[DD-r2SCAN] monoclinic HfO2 in P21/c, No. 14, H_i–In_Hf pair, total magnetization (μB): 1 for q = +1, 0 for q = 0 (remark: such values missed their lab check): ħΩ (charge +1, +1/0 configuration coordinate) = 28 meV, relaxation energy in charge state 0, from the equilibrium geometry of charge state +1 = 1.56 eV, Huang-Rhys parameter for charge state 0, from the relaxed geometry of charge state +1 = 44, ħΩ (charge 0, +1/0 configuration coordinate) = 31 meV, emission FWHM at 0 K for electron capture in charge state +1 = 0.61 eV
[HISS] monoclinic ZrO2 in P21/c, Au on Zr's site, net spin 0 μB at charge +1 and 1 μB at charge 0 (remark: one charge is never the lowest (negative U); one vibration describes it poorly; such values missed their lab check): ħΩ (charge +1, +1/0 configuration coordinate) = 95 meV, Huang-Rhys parameter for charge state 0, from the relaxed geometry of charge state +1 = 86, ħΩ (charge 0, +1/0 configuration coordinate) = 32 meV
[HISS] antiferrodistortive SrTiO3, point defect Cd_Ti, total magnetization (μB): 0 for q = 0, 1 for q = -1 (remark: one charge is never the lowest (negative U); one vibration describes it poorly; depends on the cell's size; may include a distortion of the host itself; such values missed their lab check): ħΩ (charge 0, 0/-1 configuration coordinate) = 56 meV, ħΩ (charge -1, 0/-1 configuration coordinate) = 26 meV
[HSE06] beta-Si3N4, C_N–B_Si pair, 3-coordinate N site, mean N–Si bond length 1.73 Å, spin-only moments 1 μB (charge +1) and 0 μB (charge 0) (remark: such values missed their lab check): ħΩ (charge +1, +1/0 configuration coordinate) = 50 meV, relaxation energy in charge state 0, from the equilibrium geometry of charge state +1 = 1.58 eV, Huang-Rhys parameter for charge state 0, from the relaxed geometry of charge state +1 = 21, ħΩ (charge 0, +1/0 configuration coordinate) = 71 meV, emission FWHM at 0 K for electron capture in charge state +1 = 0.49 eV
[r2SCAN] InGaZnO4 in P2/m, No. 10, H_i–N_O pair, ordered cation arrangement, at the O site with 2 Ga and 2 Zn nearest neighbours, mean distance 2.03 Å, net magnetization 1 μB in charge state +1 and 0 μB in charge state 0, metastable structure in charge state 0 (remark: one charge is never the lowest (negative U); the pair isn't bound at some charges; such values missed their lab check): ħΩ (charge +1, +1/0 configuration coordinate) = 20 meV, relaxation energy in charge state 0, from the equilibrium geometry of charge state +1 = 1.05 eV, Huang-Rhys parameter for charge state 0, from the relaxed geometry of charge state +1 = 38, ħΩ (charge 0, +1/0 configuration coordinate) = 23 meV